Calculated properties

We ran r2SCAN ΔSCF on r2SCAN+rVV10 geometries on a surface Al atom (bonded to 3 O, and to Cl of the adsorbate; 0.5 Å above the adsorbate-free surface's top heavy atom) beside the adsorbed product of the step SiMe3Cl → SiMe3* + Cl* on bare alpha-Al2O3 (0001) (coverage 0.73 per nm²) (remark: its lab check passed, but had no case like this; the product may have lower forms) and found that its Al 2p3/2 core-level shift with respect to the substrate line is -0.80 eV, its Al 2p3/2 initial-state shift vs. the substrate line is -1.10 eV and its final-state term of ΔEB(Al 2p3/2) relative to the substrate peak is 0.30 eV.
When an Al atom (bonded to 2 C and Cl, and to N of the surface) of intact adsorbed AlMe2Cl on clean AlN(10-10) (coverage 1.08 per nm²) is calculated with r2SCAN ΔSCF on r2SCAN+rVV10 geometries (remark: its lab check passed, but had no case like this; at best metastable, as a reacted form is lower), the Al 2p3/2 core-level shift with respect to the substrate line is 2.00 eV, the Al 2p3/2 initial-state shift vs. the substrate line is 1.72 eV and the final-state term of ΔEB(Al 2p3/2) relative to the substrate peak is 0.28 eV.
When a surface Al atom (bonded to 6 Ni and 4 Al, and to I of the adsorbate; 0.1 Å below the adsorbate-free surface's top heavy atom; one of 4 alike) beside reacted SiI4 (split into Si (on Al and Ni) and 4 × I (on Al and Ni)) on bare NiAl(110) (coverage 1.08 per nm²) is calculated with RPBE ΔSCF on r2SCAN+rVV10 geometries (remark: its lab check passed, but had no case like this; other products may be lower), the Al 2p3/2 core-level shift with respect to the substrate line is 0.26 eV.
When an Al atom (in C2H6Al; bonded to 2 C, and to 2 Ru of the surface) of reacted AlMe2Cl (split into C2H6Al (on Ru) and Cl (on Al and Ru)) on clean RuAl(110) (coverage 1.00 per nm²) is calculated with RPBE ΔSCF on r2SCAN+rVV10 geometries (remark: not checked against measurements; other products may be lower), the ΔEB(Al 2p3/2) relative to Al bound to 2 C and Cl in gaseous Me2AlCl, after adding the work function Φ of the adsorbate-free surface is -3.11 eV.